Within DFT-PBEsol, wurtzite AlN with Ga on 16.7% of the cation sites and Gd on 16.7% of the cation sites (stress-free, one quasi-random Al32Ga8Gd8N48 cell) is found to have an open-circuit longitudinal sound velocity along the c axis of 7.82 km s⁻¹. ZnO (wurtzite), Mg content 66.7% of cation sites ((0001) film, equibiaxial strain 0%, one SQS realization, cell contents Mg32Zn16O48) was studied in DFT (LDA) (remark: not checked against measurements), where its open-circuit longitudinal sound velocity along the c axis equals 7.30 km s⁻¹. wurtzite GaN with Zn on 16.7% of the cation sites and Si on 16.7% of the cation sites ((0001) film at 0% biaxial strain, one quasi-random Ga32Zn8Si8N48 cell) was studied in DFT-r2SCAN (remark: not checked against measurements), where its open-circuit longitudinal sound velocity along the c axis equals 8.31 km s⁻¹. Within DFT-HSE06, wurtzite Al0.75Sc0.25N with Gd on 4.17% of the cation sites (stress-free, one quasi-random Al34Sc12Gd2N48 cell) is found to have an open-circuit longitudinal sound velocity along the c axis of 8.82 km s⁻¹.